Simulation summary

OFR2 run on Zr2Si (zirconium silicide) [I4/mcm] finished: density of states within about 0.4 eV of the Fermi level = 0.587 states/eV per atom
LDA+U run on BaCu2O2 (barium copper oxide) [I41/amd], bromine incorporated on the oxygen sublattice, 1 in 12 (remark: doubtful: the moment doesn't fit the electron count, so bands are partly filled on this k-mesh) finished: calculated widest gap near the Fermi level = 1.312 eV, calculated gap between filled and empty levels = 0.000 eV
PBEsol run on Sc2Te3 (scandium telluride) [P-1], arsenic incorporated on the tellurium sublattice (4-fold site), 1 in 18 finished: lattice constant a = 4.033 Å, lattice constant b = 7.095 Å, lattice constant c = 10.16 Å, mean distance from the doped site to its 4 nearest neighbours = 2.665 Å, change in volume per atom = -1.271 %
HISS+SOC run on ScIrO4 [P21/c], (001) surface, 10.6 Å film (remark: doubtful) finished: calculated band gap = 1.09 eV
optB88-vdW run on Zr6NiGa2 [P-62m], neutral Ga interstitial, 27-atom cell finished: density of states within about 0.4 eV of the Fermi level = 1.002 states/eV per atom
r2SCAN run on Bi2STeCl2 [P3m1] finished: calculated widest gap near the Fermi level = 1.260 eV, calculated gap between filled and empty levels = 1.260 eV
PBEsol run on Nb5Si2P [Fmmm], germanium incorporated on the silicon sublattice, 1 in 8 finished: density of states within about 0.4 eV of the Fermi level = 0.516 states/eV per atom
r2SCAN+SOC run on B2 UAs, (110) surface plane, 14.6 Å film finished: density of states within about 0.2 eV of the Fermi level = 0.899 states/eV per atom, largest spin moment on one atom = 2.708 μB, largest orbital moment on one atom, in size = 1.205 μB
PBEsol run on NbPd9Ag2 [P4/mmm] finished: density of states within about 0.4 eV of the Fermi level = 0.836 states/eV per atom
MACE-MPA-0 (machine-learned potential) run on Pd-Al compound Pd8Al [I4/mmm] (remark: without LO-TO splitting) finished: highest zone-center phonon frequency = 204 cm⁻¹
HSE06 run on Ca-Pd-Au compound Ca2Pd2Au3 [C2/m] finished: calculated band gap = 0.00 eV
r2SCAN+D4 run on Cs2AgCl7 (cesium silver chloride) [I4/mmm] finished: volume = 30.6 Å³ per atom
r2SCAN+D4 run on GaAl4B3N8 [Cm], neutral nitrogen vacancy (site 3 of 8), 32-atom cell finished: net spin moment of the cell = 1 μB, largest spin moment on one atom = 0.057 μB
BEEF-vdW run on Sc-Ta-Fe compound ScTaFe4 [F-43m], neutral nitrogen interstitial, 24-atom cell, from the pure elements (remark: doubtful: it includes the strain energy of another functional's geometry) finished: formation energy = 0.00 eV
r2SCAN+D3(BJ) run on BiSeBr [P63mc], free-standing 2D crystal, 3 layers (remark: doubtful) finished: electron affinity = 5.57 eV
MACE-MPA-0 (machine-learned potential) run on CaBe2P2 [P-3m1], (10-11) surface, 8.7 Å film finished: surface energy = 0.58 J/m²
r2SCAN run on La-Y-Ir-Cu compound LaY2Ir7Cu2 [C2/m], calcium incorporated on the yttrium sublattice, 1 in 6 finished: substitution energy = 1.10 eV
PBEsol run on K4PdAs2 (potassium palladium arsenide) [R-3m], (11-20) surface plane, 8.3 Å film finished: surface energy = 0.31 J/m²
r2SCAN+SOC run on BaSrAgBi [F-43m], (110) surface, 5.7 Å film (remark: doubtful: it includes the strain energy of another functional's geometry) finished: surface energy = 0.48 J/m²
B3LYP run on Sr2Bi2O2Te3 [C2/m] finished: calculated widest gap near the Fermi level = 1.777 eV, calculated gap between filled and empty levels = 1.777 eV
HSE06 run on trigonal BaSi2 [P-3m1], neutral gold interstitial, 27-atom cell, Ba-rich (remark: doubtful: it includes the strain energy of another functional's geometry) finished: formation energy = 1.45 eV
DD-r2SCANH run on ordered Ba0.5Sr0.5O2 [Cmmm] finished: calculated band gap = 5.74 eV
HSE06 run on YNbSi [P4/nmm] finished: calculated band gap = 0.00 eV
vdW-DF run on Na2TiGeO5 [P4/nmm], neutral H interstitial, 36-atom cell, from the pure elements (remark: doubtful: it includes the strain energy of another functional's geometry) finished: formation energy = 2.28 eV